{"formula": "Cs15RbTa8I48", "sg": "F-43m", "xc": "r2SCAN+rVV10", "V/N [Å^3/atom]": 41.9}
{"formula": "CaMgPd", "sg": "Pnma", "xc": "r²SCAN", "V/N [Å^3/atom]": 22.3}
{"formula": "Ge3F8", "sg": "P21/c", "xc": "r2SCAN+rVV10", "V/N [Å^3/atom]": 13.0}
{"formula": "Ta3Mo2Os", "sg": "Cmmm", "xc": "r²SCAN", "V/N [Å^3/atom]": 16.4}